Simulation summary

Q: What does PBEsol + Landauer transport give for the Ru-doped Σ7 (321)[-111] symmetric tilt grain boundary of bcc Mo (substituting for Mo, 1.08 solute atoms per nm²) (remark: the same calculation in r2SCAN missed its lab check on pure metals' clean boundaries; may not be converged)?
A: The ΔRA relative to the clean boundary is 0.014 fΩ m², the area-normalized resistance is 0.752 fΩ m², the mean reflection coefficient for electrons is 48.1 % and the conductance per area from the Landauer formula is 0.6396 ×10¹⁵ S/m².

Q: What does r²SCAN give for a Ga atom (bonded to 5 O; 2.62 Å from the defect) at interstitial H (charge +1; as a hydroxyl; nearest metals Ga at 2.4 Å, Ga at 2.4 Å, Ga at 2.6 Å, Ga at 2.7 Å and Ga at 3.4 Å) in amorphous Ga2O3 (remark: such values missed their lab check; a learned potential made the glass)?
A: The nuclear quadrupole coupling constant C_Q of ⁷¹Ga is -23.3 MHz and the EFG asymmetry parameter η is 0.25.

Task: estimate the r²SCAN result for Na_W in tungsten (W) [Pm-3n, cubic] (the lowest of the inequivalent sites).
Answer: Na Bader charge 0.72 e, magnetic moment on the Na atom 0 μB, relaxation volume 0.8 Å^3 and shortest Na-W interatomic distance 2.56 Å

Task: estimate the r2SCAN+rVV10 result for an F atom (bonded to B) of intact adsorbed BF3 on aminated m-HfO2(001) with 3.8 bridging NH2/nm² and 3.8 bridging OH/nm² (coverage 0.95 per nm²) (remark: the surface is metastable, as it has a lower form).
Answer: bond distance R(F–B) 1.36 Å and height above the topmost non-hydrogen atom of the adsorbate-free surface 2.0 Å